Computed values

Formula, System, Functional, Remark, Net p spin on the atom (in its PAW sphere) [electrons]
alpha-quartz silica, "V_{O}, charge +1, spin 1/2, about C1 symmetry, nucleus: O with 2 Si at 1.61 to 1.62 Å, 1.62 Å from the atom with the most spin, the highest in isotropic coupling's size of 3 such", HSE06, this charge is never the stable one, 0.036